First-principles data

- Be3 Mn2 Si1 (#194): DFT (PBE) formation energy -0.28 eV per atom
- Ba1 Cl1 F1 (#198): r²SCAN0 formation energy -3.62 eV per atom
- Ca2 O5 Tl6 (#12): r²SCAN+rVV10 formation energy -1.46 eV per atom
- LaNi3Cu2Ge3 (Cmcm): r2SCAN meta-GGA formation energy -0.43 eV per atom
- Ba1 Co1 O6 Sr1 W1 (#216): r²SCAN+U formation energy -2.62 eV per atom
- Cr2 K1 Na1 O4 (#74): r2SCAN meta-GGA formation energy -2.08 eV per atom
- S2 Sc1 Tl1 (#194): r²SCAN+rVV10 formation energy -1.61 eV per atom
- F6 Fe1 K1 Mn1 (#216): DFT (PBE) formation energy -2.44 eV per atom
- Ba2 Bi1 La1 O6 (#12): r2SCAN meta-GGA formation energy -2.60 eV per atom
- Co2BeSi (Fm-3m): r2SCAN meta-GGA formation energy -0.49 eV per atom
- B12 H12 I1 K3 (#166): r2SCAN meta-GGA formation energy -0.50 eV per atom
- Er1 Ga1 Pd1 (#62): DFT (PBE) formation energy -0.90 eV per atom
- Bi1 I1 O2 Zn1 (#99): DFT (PBE) formation energy -1.09 eV per atom
- Li2Cu2HfSe4 (P222): DFT (PBE) formation energy -0.84 eV per atom
- Au1 Cs5 Sn4 (#115): r2SCAN meta-GGA formation energy -0.30 eV per atom
- MgCo2NiC (P4/mmm): r2SCAN meta-GGA formation energy -0.03 eV per atom